Formula  Symmetry  Method  ΔE_f [eV/atom]
ScHf₂N₂  Immm  r2SCAN  -1.59
ZnAl₃ON₃  P3m1  r2SCAN  -1.66
Hf3C2N  C2/m  r2SCAN  -1.43
NaLiCa4Sb2O2  P2/m  r2SCAN+rVV10  -1.90
MoAlP  I4mm  r2SCAN  -0.52
Bi₂CoMnO₆  R3  r2SCAN+U  -1.50
lanthanum niobate  Cmc2₁  r2SCANh  -3.42
AlZr₄Se₈  F4̄3m  r2SCAN+rVV10  -1.45